compound & case & method & remark & formation energy (charge +1) [eV] & formation energy (charge -1) [eV] \\
\hline
N on O's site in amorphous In-Ga-Zn oxide (In:Ga:Zn = 4:1:1) & at an O site originally bonded to Zn at 2.02 Å, In at 2.16 Å, In at 2.16 Å, In at 2.39 Å, Fermi level at the conduction band minimum, against ½N2 and ½O2 & r²SCAN & a learned potential made the glass; not checked against measurements, and a related check on crystals missed; one site in one model & 5.45 & 4.41 \\
F on O's site in amorphous In-Ga-Zn oxide (In:Ga:Zn = 5:1:6) & at an O site originally bonded to Ga at 1.87 Å, Zn at 2.02 Å, Zn at 2.10 Å, Zn at 2.14 Å, Fermi level at the conduction band minimum, against ½F2 and ½O2 & HSE06 & a learned potential made the glass; not checked against measurements; one site in one model; may include the glass's own relaxation & -1.41 & 0.08 \\